r²SCAN predicts that the Al_Ru-O_i pair in hexagonal Ru (ruthenium) in No. 194 (supercell of 96 sites, d$_{pair}$ = 1.75 Å, no host neighbors in common, CN(O–Ru) = 3) has a shortest O-Ru distance of 1.94 Å.